Calculated properties

With DFT (r2SCAN), we obtain for Mg3LiTlO4 in Cm a volume of 13 A^3/atom.
With PET-OMAD-S (machine-learned potential), we obtain for InBNP in R3m (at 15 GPa) a volume of 13 A^3/atom.
With GFN1-xTB (tight binding), we obtain for GeSi7 in Cm (-2.4% biaxial strain in the (001) plane, other dimensions held) a strain-induced change in total energy of 16.99 meV/atom and an average in-plane stress (σxx + σyy)/2 (tensile > 0) of -5.410 GPa.
With MACE-MPA-0 (machine-learned potential), we obtain for HfY2O3 in I4/mmm a volume of 14 A^3/atom.